First-principles data

(010) TiV2WN2 surface in Imm2, No. 44, film 4.2 angstroms in thickness | DFT-PBEsol | surface energy γ 2.2 J/m²
Ag2GeSTe2 in Cmc2_1, No. 36 | PET-OMat-S (machine-learned potential) | enthalpy of formation -0.1 eV/atom